The etch step (*Si)3SiCl + Cl(g) → (*Si)2SiCl2 + *Si• (Cl• breaking the Si-Si back bond) on Si(111) with every top Si atom bearing a single Cl (A = 1.15 nm² per surface cell) was studied in HSE06-D3(BJ)//r2SCAN+rVV10 (remark: not checked against measurements; without the halogen atom's spin-orbit coupling), where its reactant adsorption energy before reaction (negative means binding) equals -0.18 eV and its energy of the product relative to the separated reactants equals -0.34 eV. The etch step (*O)3Si(CH3) + HF(g) → (*O)2SiF(CH3) + *OH (HF breaking the Si-O back bond) on α-cristobalite SiO<sub>2</sub>(101) surface with 4.9 single silanols/nm² (1.63 nm² slab model) was studied in HSE06-D3(BJ)//r2SCAN+rVV10 with a CCSD(T) cluster correction (remark: not checked against measurements), where its E<sub>ads</sub> of the reactant (negative if bound) equals -0.57 eV and its energy change on forming the product from the separated reactants equals 0.61 eV.